First-principles data

With ωB97X-D3(BJ), we obtain for gaseous TiF4(PMe3)⁻ (doublet, anion of: tetrafluoro(trimethylphosphine)titanium) a ∠(F–Ti–P)_max of 179 deg.